Calculated properties

CaAu2GaAl (I-4m2, tetragonal); r²SCAN; quadrupole coupling size (Ga) 5.04 MHz; highest NQR line (Ga) 2.52 MHz; field gradient Vzz (Al) -0.94 ×10²¹ V/m²; field gradient's asymmetry (Al) 0.00; quadrupole coupling size (Al) 3.34 MHz; highest NQR line (Al) 1.00 MHz
CaVP2O7 (P21/c, monoclinic); r2SCAN+U; quadrupole coupling size (V) 1.16 MHz; highest NQR line (V) 0.234 MHz
Nb2MoIr (P4/mmm, tetragonal); r²SCAN; quadrupole coupling size (Mo) 2.81 MHz; highest NQR line (Mo) 0.843 MHz
CsRuH2F8 (C2/m, monoclinic); r²SCAN; quadrupole coupling size (Ru) 40.6 MHz; highest NQR line (Ru) 11.9 MHz; field gradient Vzz (H) 3.55 ×10²¹ V/m²; field gradient's asymmetry (H) 0.00; quadrupole coupling size (H) 0.246 MHz; highest NQR line (H) 0.184 MHz